We ran DD-RSH-CAM on Mn on Zr's site in ZrO2 [Pca21] (remark: this charge state isn't settled) and found that its minimum Mn–O interatomic distance in charge state -1 is 1.93 Å, its off-center displacement of Mn (charge state -1) is 0.24 Å, its minimum Mn–O interatomic distance in charge state -2 is 2.10 Å, its off-center displacement of Mn (charge state -2) is 0.10 Å, its minimum Mn–O interatomic distance in charge state -3 is 2.12 Å and its off-center displacement of Mn (charge state -3) is 0.11 Å.

When a Mn interstitial in rutile O₂Sn [P4₂/mnm, #136] is calculated with DFT-r2SCAN, the minimum Mn–O interatomic distance in charge state +4 is 1.84 Å, the minimum Mn–O interatomic distance in charge state +3 is 1.84 Å and the minimum Mn–O interatomic distance in charge state +2 is 1.95 Å.